Simulation summary

Q: What does DFT-r2SCAN give for an O atom (bonded to 2 Ga and 1 Zn; 2.92 Å from the defect) at an O vacancy holding two H (charge +2; as one H on metal and a hydroxyl; the missing O was bonded to 2 In and 1 Zn; nearest metals In at 2.1 Å, In at 2.1 Å, Zn at 2.6 Å, Zn at 3.6 Å and Zn at 3.6 Å) in amorphous InGaZnO4 of low density (5.53 g/cm³) (remark: such values missed their lab check; a learned potential made the glass)?
A: The quadrupole coupling C_Q of ¹⁷O is 5.06 MHz and the field-gradient asymmetry η is 0.31.